First-principles data

With r2SCAN+U, we obtain for CoGaAlO<sub>4</sub> (cobalt gallium aluminum oxide) [P4<sub>1</sub>] a root mean square atomic displacement (Co, ∥ c, 298 K) of 0.064 angstrom, a u<sub>rms</sub> of Co perpendicular to c at 298 K of 0.062 angstrom, a root mean square atomic displacement (Ga, ∥ c, 298 K) of 0.058 angstrom, a u<sub>rms</sub> of Ga perpendicular to c at 298 K of 0.056 angstrom, a root mean square atomic displacement (Al, ∥ c, 298 K) of 0.058 angstrom and a u<sub>rms</sub> of Al perpendicular to c at 298 K of 0.058 angstrom. Calculations on La3Gd5O12 [I212121] with r²SCAN yield an RMS atomic displacement (O, a axis, 298 K) of 0.083 angstrom, a u<sub>rms</sub>(O) along b at 298 K of 0.084 angstrom and a root mean square atomic displacement (O, ∥ c, 298 K) of 0.083 angstrom. Calculations on GaN (gallium nitride) with r²SCAN yield a root mean square atomic displacement (Ga, ∥ c, 298 K) of 0.059 angstrom, a u<sub>rms</sub> of Ga perpendicular to c at 298 K of 0.057 angstrom, a root mean square atomic displacement (N, ∥ c, 298 K) of 0.062 angstrom and a u<sub>rms</sub> of N perpendicular to c at 298 K of 0.061 angstrom. Calculations on MnFeF<sub>5</sub> (manganese iron fluoride) [C2/c] with r2SCAN+U yield an RMS atomic displacement (Mn, a axis, 298 K) of 0.093 angstrom, a u<sub>rms</sub>(Mn) along b at 298 K of 0.096 angstrom, a root mean square atomic displacement (Mn, ∥ c, 298 K) of 0.135 angstrom, an RMS atomic displacement (Fe, a axis, 298 K) of 0.080 angstrom, a u<sub>rms</sub>(Fe) along b at 298 K of 0.090 angstrom and a root mean square atomic displacement (Fe, ∥ c, 298 K) of 0.091 angstrom. With r2SCAN+rVV10, we obtain for botallackite (Cu<sub>2</sub>(OH)<sub>3</sub>Cl) an RMS atomic displacement (H, a axis, 298 K) of 0.129 angstrom, a u<sub>rms</sub>(H) along b at 298 K of 0.176 angstrom, a root mean square atomic displacement (H, ∥ c, 298 K) of 0.186 angstrom, an RMS atomic displacement (Cl, a axis, 298 K) of 0.107 angstrom, a u<sub>rms</sub>(Cl) along b at 298 K of 0.129 angstrom and a root mean square atomic displacement (Cl, ∥ c, 298 K) of 0.152 angstrom. Calculations on Ca2Si5N8 [Cc] with r²SCAN yield an RMS atomic displacement (N, a axis, 298 K) of 0.071 angstrom, a u<sub>rms</sub>(N) along b at 298 K of 0.071 angstrom and a root mean square atomic displacement (N, ∥ c, 298 K) of 0.072 angstrom. Calculations on La2MgNiO6 [R-3] with r2SCAN+U yield a root mean square atomic displacement (O, ∥ c, 298 K) of 0.093 angstrom and a u<sub>rms</sub> of O perpendicular to c at 298 K of 0.085 angstrom. With r²SCAN, we obtain for Sr2VN3 [C2/c] an RMS atomic displacement (N, a axis, 298 K) of 0.108 angstrom, a u<sub>rms</sub>(N) along b at 298 K of 0.104 angstrom and a root mean square atomic displacement (N, ∥ c, 298 K) of 0.084 angstrom. Calculations on In<sub>2</sub>CrS<sub>4</sub> (indium chromium sulfide) [Imma] with r²SCAN yield an RMS atomic displacement (S, a axis, 298 K) of 0.097 angstrom, a u<sub>rms</sub>(S) along b at 298 K of 0.097 angstrom and a root mean square atomic displacement (S, ∥ c, 298 K) of 0.107 angstrom. With r²SCAN, we obtain for K<sub>2</sub>NaAlO<sub>3</sub> (potassium sodium aluminum oxide) [Cmme] an RMS atomic displacement (Al, a axis, 298 K) of 0.069 angstrom, a u<sub>rms</sub>(Al) along b at 298 K of 0.078 angstrom, a root mean square atomic displacement (Al, ∥ c, 298 K) of 0.069 angstrom, an RMS atomic displacement (O, a axis, 298 K) of 0.103 angstrom, a u<sub>rms</sub>(O) along b at 298 K of 0.100 angstrom and a root mean square atomic displacement (O, ∥ c, 298 K) of 0.096 angstrom. Calculations on KC3O5N4H [P-1] with r²SCAN yield an RMS atomic displacement (H, a axis, 298 K) of 0.240 angstrom, a u<sub>rms</sub>(H) along b at 298 K of 0.223 angstrom and a root mean square atomic displacement (H, ∥ c, 298 K) of 0.271 angstrom. With r²SCAN, we obtain for Sr<sub>2</sub>TiIrO<sub>6</sub> (strontium titanium iridium oxide) [C2/m] an RMS atomic displacement (Ir, a axis, 298 K) of 0.049 angstrom, a u<sub>rms</sub>(Ir) along b at 298 K of 0.049 angstrom, a root mean square atomic displacement (Ir, ∥ c, 298 K) of 0.048 angstrom, an RMS atomic displacement (O, a axis, 298 K) of 0.090 angstrom, a u<sub>rms</sub>(O) along b at 298 K of 0.095 angstrom and a root mean square atomic displacement (O, ∥ c, 298 K) of 0.091 angstrom. Calculations on CsCd<sub>4</sub>P<sub>3</sub> (cesium cadmium phosphide) [P4/mmm] with r2SCAN+rVV10 yield a root mean square atomic displacement (Cs, ∥ c, 298 K) of 0.146 angstrom, a u<sub>rms</sub> of Cs perpendicular to c at 298 K of 0.164 angstrom, a root mean square atomic displacement (Cd, ∥ c, 298 K) of 0.152 angstrom, a u<sub>rms</sub> of Cd perpendicular to c at 298 K of 0.115 angstrom, a root mean square atomic displacement (P, ∥ c, 298 K) of 0.115 angstrom and a u<sub>rms</sub> of P perpendicular to c at 298 K of 0.115 angstrom. Calculations on SrBiO<sub>3</sub> (strontium bismuth oxide) [P2<sub>1</sub>/c] with r²SCAN yield an RMS atomic displacement (O, a axis, 298 K) of 0.106 angstrom, a u<sub>rms</sub>(O) along b at 298 K of 0.107 angstrom and a root mean square atomic displacement (O, ∥ c, 298 K) of 0.113 angstrom. Calculations on Ca5Si2O8(SO4) [Pnma] with r²SCAN yield an RMS atomic displacement (Ca, a axis, 298 K) of 0.088 angstrom, a u<sub>rms</sub>(Ca) along b at 298 K of 0.085 angstrom, a root mean square atomic displacement (Ca, ∥ c, 298 K) of 0.090 angstrom, an RMS atomic displacement (Si, a axis, 298 K) of 0.071 angstrom, a u<sub>rms</sub>(Si) along b at 298 K of 0.074 angstrom and a root mean square atomic displacement (Si, ∥ c, 298 K) of 0.069 angstrom. Calculations on TaFeSi (tantalum iron silicide) [Pnma] with r²SCAN yield an RMS atomic displacement (Ta, a axis, 298 K) of 0.055 angstrom, a u<sub>rms</sub>(Ta) along b at 298 K of 0.058 angstrom, a root mean square atomic displacement (Ta, ∥ c, 298 K) of 0.057 angstrom, an RMS atomic displacement (Fe, a axis, 298 K) of 0.061 angstrom, a u<sub>rms</sub>(Fe) along b at 298 K of 0.075 angstrom and a root mean square atomic displacement (Fe, ∥ c, 298 K) of 0.058 angstrom. Calculations on Ba<sub>3</sub>SrRe<sub>2</sub>O<sub>9</sub> (barium strontium rhenium oxide) [P6<sub>3</sub>/m] with r²SCAN yield a root mean square atomic displacement (O, ∥ c, 298 K) of 0.109 angstrom and a u<sub>rms</sub> of O perpendicular to c at 298 K of 0.108 angstrom. Calculations on beta′-LiNiPO<sub>4</sub> with r2SCAN+U yield an RMS atomic displacement (P, a axis, 298 K) of 0.058 angstrom, a u<sub>rms</sub>(P) along b at 298 K of 0.057 angstrom, a root mean square atomic displacement (P, ∥ c, 298 K) of 0.063 angstrom, an RMS atomic displacement (O, a axis, 298 K) of 0.080 angstrom, a u<sub>rms</sub>(O) along b at 298 K of 0.075 angstrom and a root mean square atomic displacement (O, ∥ c, 298 K) of 0.075 angstrom. Calculations on CuAu-I ordered InGaAs<sub>2</sub> with r2SCAN+rVV10 yield a root mean square atomic displacement (In, ∥ c, 298 K) of 0.103 angstrom, a u<sub>rms</sub> of In perpendicular to c at 298 K of 0.105 angstrom, a root mean square atomic displacement (Ga, ∥ c, 298 K) of 0.101 angstrom, a u<sub>rms</sub> of Ga perpendicular to c at 298 K of 0.101 angstrom, a root mean square atomic displacement (As, ∥ c, 298 K) of 0.094 angstrom and a u<sub>rms</sub> of As perpendicular to c at 298 K of 0.095 angstrom. With r2SCAN+U, we obtain for Ba<sub>4</sub>Mn<sub>3</sub>ZrO<sub>12</sub> (barium manganese zirconium oxide) [R-3m] a root mean square atomic displacement (Ba, ∥ c, 298 K) of 0.089 angstrom, a u<sub>rms</sub> of Ba perpendicular to c at 298 K of 0.076 angstrom, a root mean square atomic displacement (Mn, ∥ c, 298 K) of 0.055 angstrom, a u<sub>rms</sub> of Mn perpendicular to c at 298 K of 0.058 angstrom, a root mean square atomic displacement (Zr, ∥ c, 298 K) of 0.056 angstrom and a u<sub>rms</sub> of Zr perpendicular to c at 298 K of 0.056 angstrom. With r²SCAN, we obtain for Gd2VO4(AsO4) [I-4m2] a root mean square atomic displacement (O, ∥ c, 298 K) of 0.085 angstrom and a u<sub>rms</sub> of O perpendicular to c at 298 K of 0.101 angstrom. Calculations on La2OS2 [P21/c] with r²SCAN yield an RMS atomic displacement (La, a axis, 298 K) of 0.081 angstrom, a u<sub>rms</sub>(La) along b at 298 K of 0.081 angstrom, a root mean square atomic displacement (La, ∥ c, 298 K) of 0.080 angstrom, an RMS atomic displacement (O, a axis, 298 K) of 0.089 angstrom, a u<sub>rms</sub>(O) along b at 298 K of 0.088 angstrom and a root mean square atomic displacement (O, ∥ c, 298 K) of 0.092 angstrom. Calculations on orthorhombic MgSiN2 [Pna21] with r²SCAN yield an RMS atomic displacement (Mg, a axis, 298 K) of 0.068 angstrom, a u<sub>rms</sub>(Mg) along b at 298 K of 0.064 angstrom, a root mean square atomic displacement (Mg, ∥ c, 298 K) of 0.074 angstrom, an RMS atomic displacement (Si, a axis, 298 K) of 0.052 angstrom, a u<sub>rms</sub>(Si) along b at 298 K of 0.052 angstrom and a root mean square atomic displacement (Si, ∥ c, 298 K) of 0.052 angstrom. Calculations on delta-CsPbI3 [Pnma] with r2SCAN+rVV10 yield an RMS atomic displacement (Cs, a axis, 298 K) of 0.184 angstrom, a u<sub>rms</sub>(Cs) along b at 298 K of 0.172 angstrom, a root mean square atomic displacement (Cs, ∥ c, 298 K) of 0.174 angstrom, an RMS atomic displacement (Pb, a axis, 298 K) of 0.161 angstrom, a u<sub>rms</sub>(Pb) along b at 298 K of 0.142 angstrom and a root mean square atomic displacement (Pb, ∥ c, 298 K) of 0.157 angstrom. With r²SCAN, we obtain for Ba5Er8Zn4O21 [I4/m] a root mean square atomic displacement (O, ∥ c, 298 K) of 0.081 angstrom and a u<sub>rms</sub> of O perpendicular to c at 298 K of 0.082 angstrom. Calculations on Sr<sub>5</sub>CaSe<sub>6</sub> (strontium calcium selenide) [C2/m] with r2SCAN+rVV10 yield an RMS atomic displacement (Sr, a axis, 298 K) of 0.096 angstrom, a u<sub>rms</sub>(Sr) along b at 298 K of 0.096 angstrom, a root mean square atomic displacement (Sr, ∥ c, 298 K) of 0.096 angstrom, an RMS atomic displacement (Ca, a axis, 298 K) of 0.103 angstrom, a u<sub>rms</sub>(Ca) along b at 298 K of 0.102 angstrom and a root mean square atomic displacement (Ca, ∥ c, 298 K) of 0.103 angstrom. Calculations on AgPdCrO<sub>4</sub> (silver palladium chromium oxide) [Imma] with r2SCAN+U yield an RMS atomic displacement (Ag, a axis, 298 K) of 0.108 angstrom, a u<sub>rms</sub>(Ag) along b at 298 K of 0.090 angstrom, a root mean square atomic displacement (Ag, ∥ c, 298 K) of 0.101 angstrom, an RMS atomic displacement (Pd, a axis, 298 K) of 0.066 angstrom, a u<sub>rms</sub>(Pd) along b at 298 K of 0.060 angstrom and a root mean square atomic displacement (Pd, ∥ c, 298 K) of 0.063 angstrom. Calculations on Sr<sub>2</sub>Zn<sub>2</sub>O<sub>2</sub>TeSe [P3m1] with r²SCAN yield a root mean square atomic displacement (Sr, ∥ c, 298 K) of 0.110 angstrom, a u<sub>rms</sub> of Sr perpendicular to c at 298 K of 0.092 angstrom, a root mean square atomic displacement (Zn, ∥ c, 298 K) of 0.098 angstrom, a u<sub>rms</sub> of Zn perpendicular to c at 298 K of 0.113 angstrom, a root mean square atomic displacement (O, ∥ c, 298 K) of 0.097 angstrom and a u<sub>rms</sub> of O perpendicular to c at 298 K of 0.103 angstrom. With r²SCAN, we obtain for InZr<sub>3</sub>F<sub>15</sub> (indium zirconium fluoride) [R-3c] a root mean square atomic displacement (In, ∥ c, 298 K) of 0.076 angstrom, a u<sub>rms</sub> of In perpendicular to c at 298 K of 0.068 angstrom, a root mean square atomic displacement (Zr, ∥ c, 298 K) of 0.057 angstrom, a u<sub>rms</sub> of Zr perpendicular to c at 298 K of 0.064 angstrom, a root mean square atomic displacement (F, ∥ c, 298 K) of 0.107 angstrom and a u<sub>rms</sub> of F perpendicular to c at 298 K of 0.113 angstrom. Calculations on Ag<sub>3</sub>Cu<sub>3</sub>P<sub>2</sub>S<sub>8</sub> [P1] with r²SCAN yield an RMS atomic displacement (Ag, a axis, 298 K) of 0.146 angstrom, a u<sub>rms</sub>(Ag) along b at 298 K of 0.177 angstrom, a root mean square atomic displacement (Ag, ∥ c, 298 K) of 0.176 angstrom, an RMS atomic displacement (Cu, a axis, 298 K) of 0.127 angstrom, a u<sub>rms</sub>(Cu) along b at 298 K of 0.141 angstrom and a root mean square atomic displacement (Cu, ∥ c, 298 K) of 0.135 angstrom. Calculations on BaSr<sub>2</sub>CrO<sub>5</sub> (barium strontium chromium oxide) [I4/mcm] with r2SCAN+U yield a root mean square atomic displacement (Ba, ∥ c, 298 K) of 0.099 angstrom, a u<sub>rms</sub> of Ba perpendicular to c at 298 K of 0.085 angstrom, a root mean square atomic displacement (Sr, ∥ c, 298 K) of 0.080 angstrom, a u<sub>rms</sub> of Sr perpendicular to c at 298 K of 0.083 angstrom, a root mean square atomic displacement (Cr, ∥ c, 298 K) of 0.063 angstrom and a u<sub>rms</sub> of Cr perpendicular to c at 298 K of 0.073 angstrom. With r²SCAN, we obtain for Tb<sub>2</sub>Te<sub>4</sub>O<sub>11</sub> [C2/c] an RMS atomic displacement (O, a axis, 298 K) of 0.093 angstrom, a u<sub>rms</sub>(O) along b at 298 K of 0.098 angstrom and a root mean square atomic displacement (O, ∥ c, 298 K) of 0.104 angstrom.